{"formula": "amorphous In-Zn-O with In:Zn = 1:2", "case": "In atom (bonded to 5 O; 3.27 Å from the defect) at interstitial H (charge -1; as H on metal; nearest metals Zn at 1.6 Å, In at 2.2 Å, Zn at 2.4 Å, Zn at 3.1 Å and In at 3.3 Å)", "xc": "r2SCAN", "remark": "such values missed their lab check, which had only other elements; a learned potential made the glass; usually not the lowest form at this charge; the sign means little, as η is near 1", "¹¹⁵In C_Q [MHz]": 210, "asymmetry parameter of the nuclear quadrupole interaction": 0.91}
{"formula": "amorphous In-Zn-O with In:Zn = 2:1", "case": "In atom (bonded to 5 O; 3.92 Å from the defect) at an O vacancy holding two H (charge +2; as one H on metal and a hydroxyl; the missing O was bonded to 4 In; nearest metals In at 1.9 Å, In at 2.4 Å, In at 2.5 Å, In at 2.9 Å and Zn at 3.5 Å)", "xc": "LAK on r2SCAN geometries", "remark": "such values missed their lab check, which had only other elements; a learned potential made the glass", "¹¹⁵In C_Q [MHz]": 344}
{"formula": "amorphous In-Ga-O with In:Ga = 1:2", "case": "In atom (bonded to 6 O at 2.07 to 2.50 Å), defect-free, quenched sample 3", "xc": "HSE06 on r2SCAN geometries", "remark": "such values missed their lab check, which had only other elements; a learned potential made the glass", "¹¹⁵In C_Q [MHz]": -274}
{"formula": "amorphous In-Ga-Zn-O (In:Ga:Zn = 1:1:2)", "case": "In atom (bonded to 5 O; 3.91 Å from the defect) at interstitial H (charge -1; as H on metal; nearest metals Zn at 1.8 Å, Zn at 1.8 Å, Zn at 2.5 Å, Zn at 2.7 Å and In at 3.0 Å)", "xc": "r2SCAN", "remark": "such values missed their lab check, which had only other elements; a learned potential made the glass; usually not the lowest form at this charge", "¹¹⁵In C_Q [MHz]": 254, "asymmetry parameter of the nuclear quadrupole interaction": 0.66}
{"formula": "amorphous In₂O₃ (a-In₂O₃)", "case": "In atom (bonded to 5 O and 1 H; to 5 O without the defect; 2.02 Å from the defect) at interstitial H (charge -1; as H on metal; nearest metals In at 1.8 Å, In at 2.0 Å, In at 2.9 Å, In at 3.1 Å and In at 3.1 Å)", "xc": "r2SCAN", "remark": "such values missed their lab check, which had only other elements; a learned potential made the glass; usually not the lowest form at this charge; includes a lasting rearrangement of the glass", "¹¹⁵In C_Q [MHz]": 224, "asymmetry parameter of the nuclear quadrupole interaction": 0.34}
{"formula": "amorphous In-Ga-Zn-O (In:Ga:Zn = 3:2:1)", "case": "In atom (bonded to 5 O; 3.79 Å from the defect) at an O vacancy (charge +2; the missing O was bonded to 2 In and 1 Ga; nearest metals Ga at 2.1 Å, In at 2.4 Å, In at 2.4 Å, In at 3.5 Å and Ga at 3.7 Å)", "xc": "HSE06 on r2SCAN geometries", "remark": "such values missed their lab check, which had only other elements; a learned potential made the glass", "¹¹⁵In C_Q [MHz]": 277}
{"formula": "amorphous In-Ga-O with In:Ga = 2:1", "case": "In atom (bonded to 6 O; 3.16 Å from the defect) at interstitial H (charge -1; as H on metal; nearest metals In at 1.9 Å, In at 1.9 Å, Ga at 2.6 Å, In at 3.2 Å and Ga at 3.3 Å)", "xc": "LAK on r2SCAN geometries", "remark": "such values missed their lab check, which had only other elements; a learned potential made the glass; usually not the lowest form at this charge; includes a lasting rearrangement of the glass", "¹¹⁵In C_Q [MHz]": 135}
{"formula": "amorphous In-Ga-Zn oxide (In:Ga:Zn = 5:1:6)", "case": "In atom (with a share of the trapped electrons; neighbours O at 2.08, 2.16 and 2.55 Å; nearest metal Zn at 2.50 Å; 3.32 Å from the defect) at an O vacancy holding one H (charge -1; as H on metal; the missing O was bonded to 3 In and 1 Zn; nearest metals Zn at 1.7 Å, In at 1.9 Å, In at 2.7 Å, Zn at 3.1 Å and In at 3.2 Å)", "xc": "HSE06 on r2SCAN geometries", "remark": "such values missed their lab check, which had only other elements; a learned potential made the glass; metals trap two of the electrons, and in HSE06 such forms are almost never as stable as charge +1", "¹¹⁵In C_Q [MHz]": -594, "asymmetry parameter of the nuclear quadrupole interaction": 0.58}
{"formula": "amorphous In-Ga-Zn-O (In:Ga:Zn = 1:2:1)", "case": "In atom (bonded to 6 O; 3.66 Å from the defect) at interstitial H (charge +1; as a hydroxyl; nearest metals Ga at 2.3 Å, In at 2.6 Å, Ga at 2.8 Å, Ga at 2.8 Å and Ga at 2.9 Å)", "xc": "LAK on r2SCAN geometries", "remark": "such values missed their lab check, which had only other elements; a learned potential made the glass", "¹¹⁵In C_Q [MHz]": 124}
{"formula": "amorphous In-Ga-Zn-O (In:Ga:Zn = 2:1:3)", "case": "In atom (bonded to 5 O; 3.26 Å from the defect) at interstitial H (charge -1; as a hydroxyl; nearest metals Zn at 2.4 Å, Ga at 2.4 Å, In at 2.6 Å, In at 2.8 Å and Zn at 3.0 Å)", "xc": "LAK on r2SCAN geometries", "remark": "such values missed their lab check, which had only other elements; a learned potential made the glass; metals trap two of the electrons, and in HSE06 such forms are almost never as stable as charge +1", "¹¹⁵In C_Q [MHz]": 305}
{"formula": "amorphous In-Ga-Zn-O (In:Ga:Zn = 4:1:1)", "case": "In atom (bonded to 5 O at 2.00 to 2.25 Å), defect-free, quenched sample 5", "xc": "r2SCAN", "remark": "such values missed their lab check, which had only other elements; a learned potential made the glass; the sign means little, as η is near 1", "¹¹⁵In C_Q [MHz]": -298, "asymmetry parameter of the nuclear quadrupole interaction": 0.91}
{"formula": "amorphous In-Ga-Zn-O (In:Ga:Zn = 3:1:1)", "case": "In atom (bonded to 6 O; 3.53 Å from the defect) at an O vacancy (charge 0; the missing O was bonded to 1 In and 2 Ga; nearest metals In at 1.5 Å, Ga at 1.6 Å, Ga at 2.4 Å, Zn at 2.7 Å and In at 3.4 Å)", "xc": "HSE06 on r2SCAN geometries", "remark": "such values missed their lab check, which had only other elements; a learned potential made the glass", "¹¹⁵In C_Q [MHz]": -246}